Compound; System; Functional; Remark; Result
C–H bond scission in adsorbed ethylcyclopentadienyl to give cyclo[C(CHCH3)CHCHCHCH]* + H* on Ru(0001); -; harmonic transition-state theory on rev-vdW-DF2; this method missed its lab check on barriers; "log10 k_fwd (s⁻¹) at 200 °C 12.1; log10 k_fwd (s⁻¹) at 300 °C 12.3; log10 k_fwd (s⁻¹) at 400 °C 12.4; log10 of the backward rate constant in site⁻¹ s⁻¹ at 300 °C and unit coverages 6.3"
elementary step SiBr3I* → SiBr3* + I* over the silicon-terminated (021) facet of C49-phase TiSi2 (axis convention a < c < b); -; harmonic transition-state theory on r2SCAN+rVV10//rev-vdW-DF2; the same calculation in rev-vdW-DF2 missed its lab check on barriers; "log10 k_fwd (s⁻¹) at 200 °C 11.7; log10 k_fwd (s⁻¹) at 300 °C 11.8; log10 k_fwd (s⁻¹) at 400 °C 11.9; log10 of the backward rate constant in site⁻¹ s⁻¹ at 300 °C and unit coverages -2.5; reactive sticking coefficient at 300 °C (log10) -1.2"
elementary step *CH → *C + *H on Ir(111) in the presence of 7.8 preadsorbed CH per nm²; 1.03 nm² cell; harmonic transition-state theory on r2SCAN+rVV10//rev-vdW-DF2; the same calculation in rev-vdW-DF2 missed its lab check on clean surfaces' barriers; "log10 k_fwd (s⁻¹) at 200 °C 1.1; log10 k_fwd (s⁻¹) at 300 °C 3.2; log10 k_fwd (s⁻¹) at 400 °C 4.8; log10 of the backward rate constant in site⁻¹ s⁻¹ at 300 °C and unit coverages 9.0"
reaction MoCp(CO)2(NO)* → MoCp(CO)(NO)* + CO* on Mo(321); -; harmonic transition-state theory on optB88-vdW//rev-vdW-DF2; "the same calculation in rev-vdW-DF2 missed its lab check on barriers; the barrier may be too low, as DFT didn't follow the whole path; it probably has a faster way to split"; "log10 k_fwd (s⁻¹) at 200 °C 8.0; log10 k_fwd (s⁻¹) at 300 °C 8.9; log10 k_fwd (s⁻¹) at 400 °C 9.6; log10 of the backward rate constant in site⁻¹ s⁻¹ at 300 °C and unit coverages 6.4; reactive sticking coefficient at 300 °C (log10) 0.0"
the reaction CH3C(CH2)(CH3)N* → CH3C(CH2)CH3* + N* on Mo/Si-terminated tetragonal MoSi2(110); -; harmonic transition-state theory on RPBE//rev-vdW-DF2; -; "log10 k_fwd (s⁻¹) at 200 °C 7.6; log10 k_fwd (s⁻¹) at 300 °C 8.6; log10 k_fwd (s⁻¹) at 400 °C 9.3; log10 of the backward rate constant in site⁻¹ s⁻¹ at 300 °C and unit coverages 7.3"
Ta adatom formation via Ta((CH3)3CN)* → Ta* + (CH3)3CN* on the Al-terminated (110) face of Al3Ta; -; harmonic transition-state theory on optB88-vdW//rev-vdW-DF2; "the same calculation in rev-vdW-DF2 missed its lab check on barriers; the saddle has no imaginary mode on a rigid slab; a much lower path may exist; an earlier saddle may be higher"; "log10 k_fwd (s⁻¹) at 200 °C -5.6; log10 k_fwd (s⁻¹) at 300 °C -2.7; log10 k_fwd (s⁻¹) at 400 °C -0.6; log10 of the backward rate constant in site⁻¹ s⁻¹ at 300 °C and unit coverages 3.8"
H atom transfer from adsorbed CH3CHC to the Si-terminated TaSi2(10-12) surface, leaving CH2CHC*; -; harmonic transition-state theory on r2SCAN+rVV10//rev-vdW-DF2; the same calculation in rev-vdW-DF2 missed its lab check on barriers; "log10 k_fwd (s⁻¹) at 200 °C 3.7; log10 k_fwd (s⁻¹) at 300 °C 5.3; log10 k_fwd (s⁻¹) at 400 °C 6.4"
H2* + O* → OH* + H* on RuAl (100), Al-terminated surface; -; harmonic transition-state theory on rev-vdW-DF2; this method missed its lab check on barriers; "common logarithm of the rate constant of the forward reaction in s⁻¹ per site, at 200 °C and unit coverages 7.2; common logarithm of the rate constant of the forward reaction in s⁻¹ per site, at 300 °C and unit coverages 7.5; common logarithm of the rate constant of the forward reaction in s⁻¹ per site, at 400 °C and unit coverages 7.7; log10 of the backward rate constant in site⁻¹ s⁻¹ at 300 °C and unit coverages 7.9"
Rh(211): cyclo[C(O)CCHCH2CCHCHCH2]* → cyclo[CCCH2CHCHCCH2CH]* + O*; -; harmonic transition-state theory on r2SCAN+rVV10//rev-vdW-DF2; "the same calculation in rev-vdW-DF2 missed its lab check on barriers; the slab's lower magnetic state isn't used"; "log10 k_fwd (s⁻¹) at 200 °C 4.7; log10 k_fwd (s⁻¹) at 300 °C 6.1; log10 k_fwd (s⁻¹) at 400 °C 7.1; log10 of the backward rate constant in site⁻¹ s⁻¹ at 300 °C and unit coverages 4.9"
CH3CH(CH3)NC(CH3)O + O → CH3CH(CH2)NC(CH3)O + OH reaction with all species adsorbed on Co(0001); -; harmonic transition-state theory on RPBE//rev-vdW-DF2; -; "common logarithm of the rate constant of the forward reaction in s⁻¹ per site, at 200 °C and unit coverages -3.7; common logarithm of the rate constant of the forward reaction in s⁻¹ per site, at 300 °C and unit coverages -0.8; common logarithm of the rate constant of the forward reaction in s⁻¹ per site, at 400 °C and unit coverages 1.2; log10 of the backward rate constant in site⁻¹ s⁻¹ at 300 °C and unit coverages 4.2"
decomposition of adsorbed CHCHCHCHCCH to adsorbed CHCHCHCCH and adsorbed CH on Al-terminated θ-CuAl2(001); -; harmonic transition-state theory on optB88-vdW//rev-vdW-DF2; "the same calculation in rev-vdW-DF2 missed its lab check on barriers; the surface itself rearranges"; "log10 k_fwd (s⁻¹) at 200 °C 1.6; log10 k_fwd (s⁻¹) at 300 °C 3.7; log10 k_fwd (s⁻¹) at 400 °C 5.2; log10 of the backward rate constant in site⁻¹ s⁻¹ at 300 °C and unit coverages 2.3"
loss of iodine from SiI2OC(CH3)(CHC(CH3)(O))* to form SiIOC(CH3)(CHC(CH3)(O))* and I* on the RuSi(110) facet (CsCl-type, Ru/Si-terminated); -; harmonic transition-state theory on RPBE//rev-vdW-DF2; -; "log10 k_fwd (s⁻¹) at 200 °C 7.8; log10 k_fwd (s⁻¹) at 300 °C 8.4; log10 k_fwd (s⁻¹) at 400 °C 8.9; log10 of the backward rate constant in site⁻¹ s⁻¹ at 300 °C and unit coverages 6.9"